compound & space group & system & method & remark & result \\
\hline
ScPb & I4$_1$/amd & - & the Boltzmann equation for a metal (on r2SCAN's electron-phonon coupling, with PBEsol's spin-orbit correction) & - & electron MFP at 300 K (r²SCAN, incl. SOC correction if any) 11.6 nm; resistivity due to phonon scattering at 300 K, calculated with the r2SCAN functional and any correction for spin-orbit interaction 32.75 μΩ cm; r2SCAN resistivity of a square wire of width 8 nm at 300 K, including any spin-orbit correction 75.1 μΩ cm; r2SCAN Drude scattering time τ of electrons at 300 K, including any SOC correction 23.0 fs; maximum-to-minimum directional resistivity ratio from r2SCAN with any spin-orbit coupling correction 1.38; ρ$_{ph}$(300 K) along the best-conducting direction (r2SCAN, SOC-corrected where applicable) 29.74 μΩ cm \\
Sc2CrC3 & Pbam & - & r²SCAN & - & bulk elastic modulus 178 GPa \\
1T-MoS2 & P-3m1 & - & G₀W₀@r2SCAN & - & G0W0 quasiparticle lifetime of holes 2 eV below the Fermi level 5.3 fs; G0W0 hole inelastic mean free path at 2 eV 2.8 nm \\
Y$_3$MoO$_6$ & R$\bar{3}$ & temperature: 300 & Boltzmann equation in PET-OMat, on a structure that the potential relaxed and DFT didn't & - & average fractional linewidth Γ/ω at T = 300 K from the phonon BTE with an ML potential 1.30 %; relative coherence contribution to the lattice thermal conductivity at 300 K (BTE, machine-learned potential) 4.00 %; proportion of heat-carrying phonon scattering due to 4-phonon interactions at 300 K (Peierls-Boltzmann equation, machine-learning force field) 3.0 %; mean free path above which phonons carry half of the heat at 300 K (Boltzmann transport, machine-learned potential) 89.6 nm \\
Ta$_5$W$_5$Mo$_2$ & P4/mmm & - & r²SCAN & - & room-temperature resistivity 4.9 μΩ cm \\
Na2HgSiO4 & I-42m & - & r²SCAN & - & formation enthalpy -1.96 eV per atom \\
Sr2Cu2ZrS5 & C2/m & temperature: 900, bands: hse06, doping: 19 & r2SCAN's bands fitted to HSE06's (with spin-orbit coupling) & - & signed HSE06+SOC energy gap of the underlying bands (negative = overlap) 0.91 eV \\
MgZnSiTe$_4$ & I$\bar{4}$ & - & DD-r2SCANH with spin-orbit coupling & - & bandgap difference (lowest direct − fundamental, DD-r2SCANH) 0.32 eV \\
NaGaO2 & R-3m & - & r2SCANh & - & low-frequency dielectric constant 9.8 \\
SrTi$_2$Nb$_2$O$_6$ & P4/mmm & - & HSE06 & - & average volume per atom 12.1 A^3/atom \\
LiHoSe$_2$ & R$\bar{3}$m & - & HSE06 & 4f levels left out & computed E$_g$ 2.38 eV \\
Ca11Fe2N10 & Cm & - & r²SCAN & - & crystal density 2.87 g/cm³; decomposition energy ΔE$_d$ (compound minus competing phases) 39 meV/atom; cohesive energy E$_c$ 4.38 eV per atom \\
half-Heusler ScNiSb & F$\bar{4}$3m & - & derived from AMSET without the carriers' screening of phonons (r2SCAN's bands fitted to HSE06's, with spin-orbit coupling), and from the phonons' Boltzmann equation (r2SCAN) & - & ZT_max (n-type, T = 600 K, κ$_{ph}$ scaled from 300 K) 0.587 \\
Li$_4$Ca$_3$ & I4/mmm & - & phonons alone in r2SCAN, at 300 K & - & electron MFP at 300 K (r²SCAN, incl. SOC correction if any) 17.3 nm; resistivity due to phonon scattering at 300 K, calculated with the r2SCAN functional and any correction for spin-orbit interaction 8.16 μΩ cm \\
TiCo$_7$ & Fm$\bar{3}$m & - & r2SCAN+DMFT at 600 K with a fixed double counting & - & resistivity change with the assumed scattering rate scaled by 0.1 66 % \\
TiW$_8$ (110) & I4/mmm & - & r²SCAN & - & surface energy per unit area 3.39 J/m2 \\
Sr2Mg2Cd15 & R-3m & - & r²SCAN & - & lowest optical phonon frequency 31 1/cm; maximum zone-center phonon frequency without the nonanalytic correction 226 1/cm; Sr vibrational wavenumber (in phase with its own images) 94.2 1/cm \\
silicon monoselenide (SiSe) & Pnma & - & HSE06 & - & computed E$_g$ 0.41 eV \\
BaCaMgP$_2$ & Cmc2$_1$ & - & r²SCAN & - & formation enthalpy -1.27 eV per atom \\
Ba$_2$Sr$_2$CaTi$_5$O$_{15}$ & Pm & - & r²SCAN & - & shear modulus μ 66 GPa; Young's modulus 169 GPa \\
MgHg$_2$Cd$_2$Te$_5$ & I$\bar{4}$m2 & - & HSE06 & - & computed E$_g$ 1.05 eV \\
Ca2La8Cr5Ti5O30 & P-1 & - & r2SCAN+U & - & crystal density 6.06 g/cm³; decomposition energy ΔE$_d$ (compound minus competing phases) 11 meV/atom \\
Ti$_3$TaCo$_8$ (02$\bar{2}$1) & R3m & - & r²SCAN & - & surface energy per unit area 2.69 J/m2 \\
ε-tungsten hemicarbide & - & - & r2SCAN, from the optical spectrum & - & free-carrier plasma frequency ω$_p$ 5.07 eV \\